Calculated properties

Y3Ni2Ge4 (yttrium nickel germanide) (C2/m, no. 12) was studied in r2SCAN, where its single-crystal elastic constant C11 equals 148 GPa, its single-crystal elastic constant C12 equals 92.3 GPa, its single-crystal elastic constant C13 equals 50.2 GPa, its single-crystal elastic constant C22 equals 193 GPa, its single-crystal elastic constant C23 equals 44.0 GPa and its single-crystal elastic constant C33 equals 217 GPa. Within r2SCAN, clathrate-I Na4Si23 is found to have a single-crystal elastic constant C11 of 143 GPa, a single-crystal elastic constant C12 of 54.2 GPa and a single-crystal elastic constant C44 of 55.5 GPa.